Rb5Sc3Mo2S10 in No. 12 / r²SCAN / volume 23.7 Å³/atom
Sr3Pd2O7 in No. 139 / r²SCAN / net moment 0.02 μB/atom
CaIrNbO6 in No. 4 / r²SCAN+rVV10 / net moment 0.22 μB/atom
CuMg2GaS4 in Pc / r²SCAN+rVV10 / density 3.15 g/cm³ / energy above competing phases 49 meV/atom / cohesive energy 4.04 eV/atom
FeNi2Zn in No. 139 / r²SCAN / bulk modulus 182 GPa
Cs2RhF7 in Fmmm / r²SCAN / net moment 0.01 μB/atom
rhombohedral chromium sesquiselenide / r²SCAN / calculated band gap 0.00 eV
BaMn2Cu2As3 in No. 115 / r²SCAN / volume 20.2 Å³/atom
half-Heusler LuPtSb in No. 216 / HSE06 / calculated band gap 0.42 eV
KPdF3 in No. 140 / HSE06 / largest atomic moment 1.39 μB / magnetisation 0.00 T
LaMgIr3Si in No. 187 / r²SCAN / volume 17.5 Å³/atom
ScRu2 in No. 227 / r²SCAN / density 8.46 g/cm³ / energy above competing phases 45 meV/atom / cohesive energy 5.90 eV/atom / states at Fermi level 0.80 per eV per atom
Ni4PdPt in No. 12 / GGA-PBEsol / volume 12.0 Å³/atom
K2Cu2TiSe4 in No. 132 / r²SCAN / energy to give off solid Se 1.29 eV per Se atom / mass that the first step gives off as Se 17.7 %
TiNbV in No. 42 / r²SCAN / density 6.42 g/cm³ / energy above competing phases 92 meV/atom / cohesive energy 5.20 eV/atom / states at Fermi level 1.26 per eV per atom
Ac2CoMnO6 in No. 225, double counting: following, kelvin: 600 / PBEsol+DMFT at 600 K / magnetic ions' share of the states at the poorer edge of the gap by DMFT, taken as 0 if there is no gap or a wide band sets it 30 %
MgOs2P2 in No. 139 / r²SCAN / density 10.37 g/cm³ / cohesive energy 5.40 eV/atom / states at Fermi level 0.309 per eV per atom
GdRu4Sn3 in No. 229 / r²SCAN / density 11.13 g/cm³ / energy above competing phases 68 meV/atom / cohesive energy 5.12 eV/atom / states at Fermi level 0.25 per eV per atom
PCl5 (phosphorus(V) chloride) in No. 35 / r²SCAN+D4 / energy above competing phases 23 meV/atom
LaZnGa in No. 62 / LDA / energy of formation -0.56 eV/atom
CsAlTiO4 in No. 216 / GGA-PBE / volume 20.3 Å³/atom
ThIr2B3 in No. 191 / r²SCAN / net moment 0.00 μB/atom
Cs2Mn3Br8 in No. 164 / r²SCAN+U / volume 40.5 Å³/atom
KNiCrF6 in No. 216 / r²SCAN / net moment 0.56 μB/atom